| Formula | Space group | Method | Result |
|---|---|---|---|
| monoclinic ScTiMo2C3 | #8 | r2SCAN meta-GGA | states at the Fermi level per eV per atom of its element (Sc 3d) 0.28; states at the Fermi level per eV per atom of its element (Ti 3d) 0.58; states at the Fermi level per eV per atom of its element (Mo 4d) 0.59; states at the Fermi level per eV per atom of its element (C 2p) 0.12 |
| MnNi9In2 | P4/mmm | r2SCAN meta-GGA | states at the Fermi level per eV per atom of its element (Mn 3d) 0.36; states at the Fermi level per eV per atom of its element (Ni 3d) 0.64; states at the Fermi level per eV per atom of its element (In 5s) 0.12; states at the Fermi level per eV per atom of its element (In 5p) 0.18 |
| Cu2Au8Sn | Cmmm | r2SCAN meta-GGA | states at the Fermi level per eV per atom of its element (Cu 3d) 0.11; states at the Fermi level per eV per atom of its element (Au 5d) 0.080; states at the Fermi level per eV per atom of its element (Sn 5s) 0.079; states at the Fermi level per eV per atom of its element (Sn 5p) 0.56 |
| orthorhombic ScHf3 | #44 | r2SCAN meta-GGA | states at the Fermi level per eV per atom of its element (Sc 3d) 0.50; states at the Fermi level per eV per atom of its element (Hf 5d) 0.57 |
| tetragonal MgHfPd | #129 | r2SCAN meta-GGA | states at the Fermi level per eV per atom of its element (Hf 5d) 0.67; states at the Fermi level per eV per atom of its element (Pd 4d) 0.14 |
| hexagonal YAuGe | #189 | r2SCAN meta-GGA | states at the Fermi level per eV per atom of its element (Y 4d) 0.23; states at the Fermi level per eV per atom of its element (Au 5d) 0.024; states at the Fermi level per eV per atom of its element (Ge 4s) 0.003; states at the Fermi level per eV per atom of its element (Ge 4p) 0.075 |
| monoclinic La6Sn2AsSe3 | #12 | r2SCAN+rVV10 | states at the Fermi level per eV per atom of its element (Se 4p) 0.046 |
| tetragonal Ba2RhIrGe2 | #115 | r2SCAN+rVV10 | states at the Fermi level per eV per atom of its element (Ba 5d) 0.64; states at the Fermi level per eV per atom of its element (Rh 4d) 0.23; states at the Fermi level per eV per atom of its element (Ir 5d) 0.26; states at the Fermi level per eV per atom of its element (Ge 4s) 0.027; states at the Fermi level per eV per atom of its element (Ge 4p) 0.19 |
| rhombohedral AgMn3(BO3)4 | #155 | r2SCAN+U | states at the Fermi level per eV per atom of its element (Ag 4d) 0.11; states at the Fermi level per eV per atom of its element (Mn 3d) 0.29; states at the Fermi level per eV per atom of its element (B 2p) 0.006; states at the Fermi level per eV per atom of its element (O 2p) 0.067 |
| Mg3Ga2 | P4/mbm | r2SCAN meta-GGA | states at the Fermi level per eV per atom of its element (Ga 4s) 0.064; states at the Fermi level per eV per atom of its element (Ga 4p) 0.51 |
| tetragonal Au3Cd | #139 | r2SCAN meta-GGA | states at the Fermi level per eV per atom of its element (Au 5d) 0.063; states at the Fermi level per eV per atom of its element (Cd 4d) 0.005 |
| orthorhombic V12CuGa3 | #47 | r2SCAN meta-GGA | states at the Fermi level per eV per atom of its element (V 3d) 1.11; states at the Fermi level per eV per atom of its element (Cu 3d) 0.22; states at the Fermi level per eV per atom of its element (Ga 4s) 0.018; states at the Fermi level per eV per atom of its element (Ga 4p) 0.26 |
| monoclinic Mg2AlGe | #11 | r2SCAN meta-GGA | states at the Fermi level per eV per atom of its element (Al 3p) 0.30; states at the Fermi level per eV per atom of its element (Ge 4s) 0.022; states at the Fermi level per eV per atom of its element (Ge 4p) 0.21 |
| tetragonal MnCo4Ga5 | #123 | r2SCAN meta-GGA | states at the Fermi level per eV per atom of its element (Mn 3d) 0.62; states at the Fermi level per eV per atom of its element (Co 3d) 0.48; states at the Fermi level per eV per atom of its element (Ga 4s) 0.014; states at the Fermi level per eV per atom of its element (Ga 4p) 0.14 |
| orthorhombic La3NiPd3 | #44 | r2SCAN meta-GGA | states at the Fermi level per eV per atom of its element (La 5d) 0.85; states at the Fermi level per eV per atom of its element (La 4f) 0.073; states at the Fermi level per eV per atom of its element (Ni 3d) 0.51; states at the Fermi level per eV per atom of its element (Pd 4d) 0.16 |
| cubic Ta2VW | #225 | r2SCAN meta-GGA | states at the Fermi level per eV per atom of its element (Ta 5d) 0.55; states at the Fermi level per eV per atom of its element (V 3d) 0.83; states at the Fermi level per eV per atom of its element (W 5d) 0.40 |
| orthorhombic Ni5Ga | #65 | r2SCAN meta-GGA | states at the Fermi level per eV per atom of its element (Ni 3d) 0.78; states at the Fermi level per eV per atom of its element (Ga 4s) 0.067; states at the Fermi level per eV per atom of its element (Ga 4p) 0.16 |
| hexagonal Hf2RuGa3 | #194 | r2SCAN meta-GGA | states at the Fermi level per eV per atom of its element (Hf 5d) 1.06; states at the Fermi level per eV per atom of its element (Ru 4d) 0.83; states at the Fermi level per eV per atom of its element (Ga 4s) 0.015; states at the Fermi level per eV per atom of its element (Ga 4p) 0.12 |
| orthorhombic Y5Fe2Te2 | #63 | r2SCAN+rVV10 | states at the Fermi level per eV per atom of its element (Y 4d) 0.49; states at the Fermi level per eV per atom of its element (Fe 3d) 0.27; states at the Fermi level per eV per atom of its element (Te 5s) 0.005; states at the Fermi level per eV per atom of its element (Te 5p) 0.048 |
| orthorhombic PtCu5Al6 | #71 | r2SCAN meta-GGA | states at the Fermi level per eV per atom of its element (Pt 5d) 0.11; states at the Fermi level per eV per atom of its element (Cu 3d) 0.051; states at the Fermi level per eV per atom of its element (Al 3p) 0.15 |
| La2MgZn4Ge3 | P-4m2 | r2SCAN meta-GGA | states at the Fermi level per eV per atom of its element (La 5d) 0.57; states at the Fermi level per eV per atom of its element (La 4f) 0.10; states at the Fermi level per eV per atom of its element (Zn 3d) 0.008; states at the Fermi level per eV per atom of its element (Ge 4s) 0.035; states at the Fermi level per eV per atom of its element (Ge 4p) 0.13 |
| Cu3Se2Cl | Cc | r2SCAN meta-GGA | states at the Fermi level per eV per atom of its element (Cu 3d) 0.53; states at the Fermi level per eV per atom of its element (Se 4p) 0.95; states at the Fermi level per eV per atom of its element (Cl 3p) 0.15 |
| tetragonal Sr5Ga2Sn | #140 | r2SCAN meta-GGA | states at the Fermi level per eV per atom of its element (Sr 4d) 0.44; states at the Fermi level per eV per atom of its element (Ga 4s) 0.008; states at the Fermi level per eV per atom of its element (Ga 4p) 0.64; states at the Fermi level per eV per atom of its element (Sn 5s) 0.006; states at the Fermi level per eV per atom of its element (Sn 5p) 0.34 |
| cubic Y12Cu6Bi | #204 | r2SCAN meta-GGA | states at the Fermi level per eV per atom of its element (Y 4d) 1.04; states at the Fermi level per eV per atom of its element (Cu 3d) 0.12; states at the Fermi level per eV per atom of its element (Bi 6s) 0.016; states at the Fermi level per eV per atom of its element (Bi 6p) 0.13 |
| hexagonal YSc5Ga3 | #193 | r2SCAN meta-GGA | states at the Fermi level per eV per atom of its element (Y 4d) 0.90; states at the Fermi level per eV per atom of its element (Sc 3d) 1.16; states at the Fermi level per eV per atom of its element (Ga 4s) 0.007; states at the Fermi level per eV per atom of its element (Ga 4p) 0.17 |
| rhombohedral PdVS2 | #166 | r2SCAN meta-GGA | states at the Fermi level per eV per atom of its element (Pd 4d) 0.38; states at the Fermi level per eV per atom of its element (V 3d) 0.73; states at the Fermi level per eV per atom of its element (S 3p) 0.13 |
| tetragonal YSc3Cu4 | #123 | r2SCAN meta-GGA | states at the Fermi level per eV per atom of its element (Y 4d) 0.68; states at the Fermi level per eV per atom of its element (Sc 3d) 0.78; states at the Fermi level per eV per atom of its element (Cu 3d) 0.095 |
| orthorhombic La3Ni2Si3 | #63 | r2SCAN meta-GGA | states at the Fermi level per eV per atom of its element (La 5d) 0.46; states at the Fermi level per eV per atom of its element (La 4f) 0.065; states at the Fermi level per eV per atom of its element (Ni 3d) 0.51; states at the Fermi level per eV per atom of its element (Si 3p) 0.43 |
| trigonal Ti3VIr2 | #164 | r2SCAN meta-GGA | states at the Fermi level per eV per atom of its element (Ti 3d) 0.60; states at the Fermi level per eV per atom of its element (V 3d) 1.18; states at the Fermi level per eV per atom of its element (Ir 5d) 0.13 |
| cubic Ni7Al | #225 | r2SCAN meta-GGA | states at the Fermi level per eV per atom of its element (Ni 3d) 1.04; states at the Fermi level per eV per atom of its element (Al 3p) 0.17 |
| KRu4O8 | I4/m | r2SCAN meta-GGA | states at the Fermi level per eV per atom of its element (Ru 4d) 0.79; states at the Fermi level per eV per atom of its element (O 2p) 0.089 |
| cubic Ba2FeSnO6 | #225 | r2SCAN+U | states at the Fermi level per eV per atom of its element (Ba 5d) 0.003; states at the Fermi level per eV per atom of its element (Fe 3d) 0.29; states at the Fermi level per eV per atom of its element (Sn 5s) 0.002; states at the Fermi level per eV per atom of its element (Sn 5p) 0.030; states at the Fermi level per eV per atom of its element (O 2p) 0.27 |